DFT results

Compound & Symmetry & System & Functional & Remark & Result \\
\hline
Cu4Ag & C2/m & - & AM05 & - & calculated band gap 0.00 eV \\
Al$_2$SrBa$_2$As$_4$ & C2/m, monoclinic & - & HLE17 & - & CBM effective mass 0.37 m_e \\
Cd$_2$MgAsClI$_2$ & Pm, monoclinic & - & r2SCAN+D3(BJ) & - & CBM effective mass 0.24 m_e \\
LaTe2 & C2/m & +0.75% uniaxial strain along [100] & r2SCAN & doubtful & mean high-frequency relative permittivity 10.98; n$_∞$ (orientational average) 3.314 \\